{"compound": "amorphous InGaZnO4 of low density (5.24 g/cm³)", "system": "O atom (bonded to 2 In and 1 Zn at 1.99 to 2.09 Å), defect-free, quenched sample 7", "method": "r2SCAN with semicore states", "remark": "such values missed their lab check; a learned potential made the glass", "quadrupole coupling C_Q of ¹⁷O [MHz]": 5.16}
{"compound": "gas-phase reaction Hdmap → CH3NCH2CH(CH3)OH + CH3", "system": "Hdmap: 1-dimethylamino-2-propanol", "method": "rev-vdW-DF2//PBE0-D3(BJ)", "remark": "not checked against measurements", "reaction enthalpy at 298 K [kJ/mol]": 319.7}
{"compound": "[Ba(C2O4)(H2O)8] in water", "system": "tricapped trigonal prismatic, singlet, ligand bound by 1 carboxyl O; ligand, in any protonation state: oxalate", "method": "B3LYP-D4/C-PCM with 12 explicit outer waters", "mean bond length from Ba to the ligand's carboxyl O [Å]": 2.859, "mean bond length from Ba to water [Å]": 2.911, "number of hydrogen bonds donated to the outer waters": 13, "number of hydrogen bonds accepted from the outer waters": 10}
{"compound": "the aqueous reaction H3PO4 + In(OH)2(OInF(OH)(H2O))(H2O) → P(O)(OH)2(OInF(OH)(H2O)) + In(OH)3(H2O)", "system": "undissociated molecules at 1 mol/L in pure water, no explicit solvent", "method": "ωB97M-V/C-PCM//B3LYP-D4", "remark": "checked against only a few measurements", "Gibbs energy of reaction at 25 °C [kJ/mol]": -4.1}
{"compound": "amorphous SiO2 with 4.1 OH per nm²", "system": "band of the symmetric Si-Cl stretch of Cl bonded to Si (mixed with the torsion of OH bonded to Si; skeletal bend at Si bonded to two Cl and two O; one mode per cell) at the reacting site after the step O-H* + O-SiCl3* → (O)2SiCl2* + HCl (earlier: SiCl4 binds at O-H and loses Cl as HCl), 1.5 nm² cell", "method": "rev-vdW-DF2", "remark": "such values missed their lab check in r2SCAN+rVV10; one small patch, and a learned potential made the glass; the product may have lower forms; less sure, as it couples to atoms that were held", "harmonic wavenumber [cm-1]": 517}
{"compound": "silicon carbide", "space_group": "P6_3mc, No. 186", "system": "interstitial C at the Si core of the basal 90° Shockley partial, 4H polytype, Burgers vector 1/3⟨1-100⟩, line along ⟨11-20⟩, glide plane (0001), core structure: glide set, with the double-period reconstruction, one defect per 12.3 Å of line", "method": "r²SCAN", "remark": "this method missed its lab check in Si; the core shifts or is rebuilt, so it depends on the defects' spacing", "binding energy to the dislocation (positive if they attract, Fermi level 0.48 eV above the valence band) [eV]": 3.60, "binding energy to the dislocation (positive if they attract, Fermi level 2.4 eV above the valence band) [eV]": 4.13}
{"compound": "substitutional Mg at the Ni site 4.0 Å below the Ni/Si-terminated NiSi(111) surface", "system": "crystal axes b, a, c in order of increasing length", "method": "RPBE on rescaled rev-vdW-DF2 geometries", "remark": "the same calculation in rev-vdW-DF2 missed its lab check on pure metals", "substitution energy (Mg taken from solid Mg, Ni returned to ferromagnetic solid Ni) [eV]": 2.42}
{"compound": "wurtzite AlN alloyed with Mg and Hf at 8.33% and 8.33% of the cation sites, respectively", "system": "single-domain (0001) epitaxial film, -3% biaxial strain, alloy modeled by one Al40Mg4Hf4N48 SQS", "method": "PBEsol", "remark": "not checked against measurements", "piezoelectric constant e33 [C/m²]": 1.35, "piezoelectric constant e31 [C/m²]": -0.83, "piezoelectric constant e15 [C/m²]": -0.57, "piezoelectric constant e31,f of a clamped film [C/m²]": -1.28}
{"compound": "bare NiAl(110)", "system": "surface Ni atom (bonded to 6 Al and 4 Ni, and to W of the adsorbate; 0.2 Å below the adsorbate-free surface's top heavy atom) beside reacted WCl6 (split into Cl4W (on Al and Ni) and 2 × Cl (on Al and Ni)), coverage 1.08 per nm²", "method": "r2SCAN ΔSCF on r2SCAN+rVV10 geometries", "remark": "its lab check passed, but had no case like this; other products may be lower", "core-level Ni 2p3/2 binding energy (from the Fermi level, calibrated to one measured line) [eV]": 853.57, "core-level Ni 2p3/2 binding-energy shift (relative to the substrate's own line) [eV]": 0.70, "initial-state part of the Ni 2p3/2 shift (relative to the substrate's own line) [eV]": 0.91, "final-state (screening) part of the Ni 2p3/2 shift (relative to the substrate's own line) [eV]": -0.21}
{"compound": "the reaction Ru(chd)(CO)3* → Ru(cyclo[CH2CHCHCHCHCH])(CO)3* + H* on Ru(10-15)", "system": "chd: 1,3-cyclohexadiene", "method": "rev-vdW-DF2", "remark": "the barrier may be far too high, as the path may not begin at the reactant's lowest pose; it probably has a faster way to split", "C-H distance in the transition state (breaking bond) [Å]": 1.47, "magnitude of the transition state's imaginary frequency (rigid slab) [cm-1]": 844, "net Bader charge on the adsorbate in the transition state [e]": -1.44, "zero-point correction to the forward barrier [eV]": -0.23}
{"compound": "bare, unpassivated (101) surface of the anatase polymorph of TiO2", "system": "Cl atom (in Cl3Hf; bonded to Hf, and to Ti of the surface; one of 2 alike) of the adsorbed product of the step HfCl4 → HfCl3* + Cl*, adsorbed at an areal density of 0.86/nm²", "method": "HSE06 ΔSCF on r2SCAN+rVV10 geometries", "remark": "not checked against measurements; the product may have lower forms", "core-level Cl 2p3/2 binding-energy shift (relative to Cl bonded to Hf in gaseous HfCl4) [eV]": -2.34}
{"compound": "reaction Co(CH3CH(CH3)NCHCNCH(CH3)CH3)(iPr-dad)* → Co(iPr-dad)* + CH3CH(CH3)NCHCNCH(CH3)CH3* on Si-terminated CoSi2(111)", "system": "iPr-dad: 1,4-diisopropyl-1,4-diazabutadiene", "method": "harmonic transition-state theory on RPBE//rev-vdW-DF2", "remark": "close to its periodic image, so may depend on the cell's size; the barrier may be too low, as DFT didn't follow the whole path; the barrier may be far too high, as the path may not begin at the reactant's lowest pose; DFT didn't follow the whole path", "log10 of the forward rate constant in s⁻¹ (200 °C)": 3.7, "log10 of the forward rate constant in s⁻¹ (300 °C)": 5.3, "log10 of the forward rate constant in s⁻¹ (400 °C)": 6.4}
{"compound": "clean (110) surface of molybdenum in comparison with amorphous SiO2 bearing 4.1 OH per square nanometer", "system": "initial uptake of bis(tert-butylimido)bis(dimethylamido)molybdenum after the inhibitor ethanol (100 Pa; a layer with a one-molecule gap in each cell wherever it stays), p_precursor = 10 Pa", "method": "transition-state theory on r2SCAN+rVV10 (no better than guessing on published processes)", "remark": "this method missed its lab check on sticking probabilities; first steps on ideal surfaces, not a film's selectivity; one patch of a glass that a learned potential made; the limits are for a further step that takes 1 s or no time; the slab has a lower form; this approach missed its lab check on selectivity; uptake on Mo(110) is rough; uptake on SiO2 may be too high", "lower limit of log10 of the uptake rate on Mo(110) over that on SiO2 (350 °C)": -23.7, "upper limit of log10 of the uptake rate on Mo(110) over that on SiO2 (350 °C)": -22.7}
{"compound": "HfO2 (amorphous, 6.7 surface OH per nm²)", "system": "Mo atom (bonded to O and 4 Cl, and to O of the surface) of intact adsorbed MoOCl4, adsorbed at an areal density of 0.84/nm²", "method": "PBEsol ΔSCF on r2SCAN+rVV10 geometries", "remark": "its lab check passed, but had no case like this; one small patch, and a learned potential made the glass; its calibration, in a metal, may not carry over; at best metastable, as a reacted form is lower; a bond of the surface opens; less sure, as electrons probably drifted into a level that the hole pulls down; functionals disagree widely; less sure for a transition metal in a compound", "core-level Mo 3d5/2 binding energy (from the vacuum level of the adsorbate-free surface, calibrated to one measured line) [eV]": 236.80}
{"compound": "hafnium diboride", "space_group": "P6/mmm, No. 191", "system": "Ru_B center, rich limits from the elemental reference phases or the onset of spontaneous vacancy formation, neglecting secondary compound phases", "method": "RPBE on r2SCAN geometries", "remark": "not checked against measurements; may not be converged with the cell's size", "solution energy (Hf-rich, Ru from bulk Ru) [eV]": 4.33, "solution energy (B-rich, Ru from bulk Ru) [eV]": 5.80}
{"compound": "gas-phase reaction ZnEt2 + H2S → ZnEt(SH) + C2H6", "method": "ωB97M-V//PBE0-D3(BJ)", "remark": "not checked against measurements", "reaction enthalpy at 298 K [kJ/mol]": -122.9, "Gibbs energy of reaction at 298 K and 1 bar [kJ/mol]": -124, "Gibbs energy of reaction at 500 K and 1 bar [kJ/mol]": -124, "Gibbs energy of reaction at 700 K and 1 bar [kJ/mol]": -124}
{"compound": "In-Ga-Zn oxide (amorphous, 10:1:1 metal atomic ratio)", "system": "In atom (bonded to 4 O and 1 H; to 4 O without the defect; 1.97 Å from the defect) at an O vacancy holding two H (charge +2; as one H on metal and a hydroxyl; the missing O was bonded to 3 In and 1 Zn; nearest metals In at 1.9 Å, In at 2.3 Å, Zn at 2.6 Å, In at 2.8 Å and In at 3.4 Å)", "method": "r²SCAN", "remark": "not checked against measurements; a learned potential made the glass; without the cell's charged background, about 0.2 eV higher per unit of positive charge; with the core hole its sign may differ", "initial-state In 1s binding-energy shift (relative to its element's mean in the defect-free film) [eV]": 0.25, "initial-state In 1s binding-energy shift (relative to the same atom without the defect) [eV]": 0.20}
{"compound": "polar o-HfO2 with 6.25% of the cations replaced by Ce", "system": "epitaxially strained to the (111) plane of the polar phase at +1% biaxial strain, in its own lowest-energy orientation, single Hf30Ce2O64 SQS", "method": "HSE06 on r2SCAN+rVV10 geometries", "remark": "not checked against measurements", "energy relative to the polar Pca21 film [meV per formula unit]": 0.0}
{"compound": "nickel solute at the Σ9 (114)[1-10] coincidence-site-lattice symmetric tilt boundary in bcc molybdenum", "system": "solute on the Mo site 1.9 Å away from the interface plane, boundary area of 0.84 nm² per solute atom", "method": "r²SCAN", "remark": "this method missed its lab check", "segregation energy from a substitutional site in bulk Mo (negative if bound) [eV]": -0.51}
{"compound": "bare Si(100), with buckled dimers (p(2×2))", "system": "N atom (in C6H16NSi; bonded to 2 C and Si, and to Si of the surface) of reacted SiH3(NiPr2) (split into C6H16NSi (on Si) and H (on Si)), coverage 0.85 per nm²", "method": "r2SCAN ΔSCF on r2SCAN+rVV10 geometries", "remark": "not checked against measurements; other products may be lower", "core-level N 1s binding-energy shift (relative to N bonded to 2 C and Si in gaseous SiH3(NiPr2)) [eV]": 1.38, "initial-state part of the N 1s shift (relative to N bonded to 2 C and Si in gaseous SiH3(NiPr2)) [eV]": 3.64, "final-state (screening) part of the N 1s shift (relative to N bonded to 2 C and Si in gaseous SiH3(NiPr2)) [eV]": -2.26}
{"compound": "Cl substituting for N in a stack of amorphous HfO2 sandwiched between TiN(001) electrodes, with 5.2 nm⁻² of excess O", "system": "at interface 1 in the electrode's terminating plane, bound to 1 Hf + 5 Ti, defect density 8.6×10¹³ per cm²", "method": "HSE06", "remark": "one site in one model; includes another atom's leaving its site; not checked against measurements", "formation energy at the electrode's Fermi level (against Cl2 molecules and N2 molecules) [eV]": 0.84}
{"compound": "gas-phase ion-pair formation e⁻ + CH2NHMe → CH2=NH⁺ + CH3⁻ + e⁻", "system": "parent molecule: methylaminomethyl radical", "method": "B2GP-PLYP-D3(BJ)//ωB97X-D3(BJ)", "remark": "not checked against measurements", "thermochemical threshold energy at 0 K [eV]": 10.70}
{"compound": "In-Ga-Zn oxide (amorphous, 5:1:6 metal atomic ratio)", "system": "Ga atom (bonded to 5 O; 3.75 Å from the defect) at an O vacancy holding two H (charge 0; as two H on metals; the missing O was bonded to 1 In and 3 Zn; nearest metals Zn at 1.9 Å, Zn at 1.9 Å, In at 2.1 Å, Zn at 2.2 Å and In at 3.6 Å)", "method": "r²SCAN", "remark": "such values missed their lab check; a learned potential made the glass", "quadrupole coupling C_Q of ⁷¹Ga [MHz]": -22.1, "field-gradient asymmetry η": 0.51}
{"compound": "amorphous In-Ga-O with In:Ga = 1:1", "system": "O atom (neighbours Ga at 1.87 Å (which has 4 O), Ga at 1.94 Å (5 O), In at 2.23 Å (7 O), In at 2.29 Å (6 O)), quenched structure 4, no defects, broadening of 1 eV, energy axis shifted so the ZnO peak matches experiment", "method": "r2SCAN with a full core hole", "remark": "not checked against measurements; a learned potential made the glass", "peak cross-section of the O K-edge absorption (1st of 2 peaks) [Mb]": 1.38, "peak cross-section of the O K-edge absorption (2nd of 2 peaks) [Mb]": 0.87}